Simulation summary

compound  space group  case  method  remark  E_f [eV]
NiCoSi4  P4/mmm, #123  neutral silicon-on-cobalt antisite defect, 24-atom simulation cell, with respect to the elemental phases  PBEsol  -  3.81
B2 AlPd  Pm-3m  neutral Pd vacancy, 32-atom cell, Al-rich  PBEsol  -  0.06
ordered Sn0.2Si0.8C  R3m, #160  neutral missing silicon atom (site 2 of 4), 40-atom simulation cell, with respect to the elemental phases  PBEsol  -  7.14
NbTaS2Te2  P-6m2, #187  neutral interstitial niobium, 24-atom simulation cell, with respect to the elemental phases  PBE  doubtful: it includes the strain energy of another functional's geometry  0.01
Cd4SSeTe2  R3m, #160  neutral sulfur-on-selenium antisite defect, 32-atom simulation cell, with respect to the elemental phases  PBEsol+D3(BJ)  doubtful: it includes the strain energy of another functional's geometry  -0.15
Ga8Te3Se3S2  P3m1, #156  neutral missing tellurium atom (site 1 of 3), 48-atom simulation cell, with respect to the elemental phases  PET-OMat-S+D3(BJ) (machine-learned potential)  -  1.44
NaYbS2  R-3m  neutral H interstitial, 28-atom cell, from the pure elements  r²SCAN+rVV10  doubtful: it includes the strain energy of another functional's geometry  2.13
Pt3PdS4  Fmmm, #69  neutral palladium-on-platinum antisite defect (site 2 of 2), 24-atom simulation cell, with respect to the elemental phases  r2SCAN  -  0.13
ordered Hf0.8Ti0.2S2  P-1, #2  neutral missing sulfur atom (site 2 of 5), 30-atom simulation cell, with respect to the elemental phases  MACE-MPA-0 (machine-learned potential)  doubtful: it includes the strain energy of another functional's geometry  2.74
C15 Ru2La  -  neutral ruthenium-on-lanthanum antisite defect, 24-atom cell, Ru-rich growth conditions  revPBE  doubtful: it includes the strain energy of another functional's geometry  1.65
C38-type AlMnGe  -  neutral missing aluminum atom, 24-atom simulation cell, with respect to the elemental phases  PBEsol  -  1.44
willemite-II Si3N4  I-43d  neutral N vacancy, 28-atom cell, N-rich  PET-OMat-S+D3(BJ) (machine-learned potential)  -  4.80